DFT results

Ca4PdCuZn2 (P-6m2) by r2SCAN+D3(BJ) → min. optical phonon freq. at Γ (imag. as negative) 28.37 cm⁻¹